DFT results

MACE-MPA-0+D3(BJ) (machine-learned potential) gives GeTeO4 (space group Cmmm) an E<sub>f</sub> of -1.38 eV atom⁻¹.
DFT-PBE predicts that Zr<sub>3</sub>Ti<sub>2</sub>O<sub>10</sub> (space group I4/mmm) has an E<sub>f</sub> of -3.10 eV atom⁻¹.
optB88-vdW gives WSnS<sub>2</sub>Se<sub>2</sub> (space group Cm) (remark: doubtful: it includes the strain energy of another functional's geometry) an E<sub>f</sub> of -0.30 eV atom⁻¹.
PET-OMAD-S (machine-learned potential) gives Ga<sub>3</sub>PAsSb (space group P3m1) an E<sub>f</sub> of -0.23 eV atom⁻¹.